Computed values

[at 0 K, r2SCAN+rVV10] Sb2S5 (Ama2): maximum clamped Pockels coefficient r^S = 25.88 pm/V, maximum clamped electro-optic figure of merit n³r = 484.1 pm/V, best-direction ratio of clamped n³r to the dielectric constant along the field = 27.98 pm/V
[at 0 K, r2SCAN] YCu3Sc2S6 (P31m): maximum clamped Pockels coefficient r^S = 4.68 pm/V, maximum clamped electro-optic figure of merit n³r = 121.6 pm/V, maximum ratio of clamped n³r to the dielectric constant in the field direction = 10.48 pm/V
[at 0 K, r2SCAN] Li2MgCdP2 (P-4m2): maximum clamped Pockels coefficient r^S = 4.35 pm/V, maximum clamped electro-optic figure of merit n³r = 88.3 pm/V, maximum ratio of clamped n³r to the dielectric constant in the field direction = 6.73 pm/V
[at 0 K, r2SCAN+rVV10] K2Cd6Te7 (P42nm): maximum clamped Pockels coefficient r^S = 1.67 pm/V, maximum clamped electro-optic figure of merit n³r = 29.9 pm/V, maximum ratio of clamped n³r to the dielectric constant in the field direction = 2.79 pm/V
[at 0 K, r2SCAN] LiAgAl2Te4 (I-4): maximum clamped Pockels coefficient r^S = 3.69 pm/V, maximum ratio of clamped n³r to the dielectric constant in the field direction = 7.20 pm/V, maximum clamped electro-optic figure of merit n³r = 61.2 pm/V
[at 0 K, r2SCAN] LiBaInTe2 (R3m): maximum clamped Pockels coefficient r^S = 9.56 pm/V, maximum clamped electro-optic figure of merit n³r = 149.5 pm/V, maximum ratio of clamped n³r to the dielectric constant in the field direction = 13.38 pm/V
[at 0 K, r2SCAN+rVV10] KPrSnSe3 (P3m1): maximum clamped Pockels coefficient r^S = 9.66 pm/V, maximum clamped electro-optic figure of merit n³r = 171.2 pm/V, best-direction ratio of clamped n³r to the dielectric constant along the field = 9.61 pm/V
[at 0 K, r2SCAN] Ba3Al8SnTe16 (C2): maximum clamped Pockels coefficient r^S = 21.24 pm/V, maximum clamped electro-optic figure of merit n³r = 350.8 pm/V, maximum ratio of clamped n³r to the dielectric constant in the field direction = 17.86 pm/V
[at 0 K, r2SCAN] rhombohedral sodium metaniobate (R3c): maximum clamped Pockels coefficient r^S = 41.03 pm/V, maximum clamped electro-optic figure of merit n³r = 418.9 pm/V, maximum ratio of clamped n³r to the dielectric constant in the field direction = 12.05 pm/V
[at 0 K, r2SCAN] PbTbF5 (P3m1): maximum clamped Pockels coefficient r^S = 3.10 pm/V, maximum ratio of clamped n³r to the dielectric constant in the field direction = 0.68 pm/V, maximum clamped electro-optic figure of merit n³r = 14.8 pm/V
[at 0 K, r2SCAN] LiAg2AsTeS3 (Pmn21): maximum clamped Pockels coefficient r^S = 11.48 pm/V, maximum clamped electro-optic figure of merit n³r = 255.7 pm/V, best-direction ratio of clamped n³r to the dielectric constant along the field = 24.84 pm/V
[at 0 K, r2SCAN+rVV10] sodium vanadium trioxide (NaVO3) (R3c): maximum clamped Pockels coefficient r^S = 23.04 pm/V, maximum clamped electro-optic figure of merit n³r = 258.8 pm/V, best-direction ratio of clamped n³r to the dielectric constant along the field = 17.56 pm/V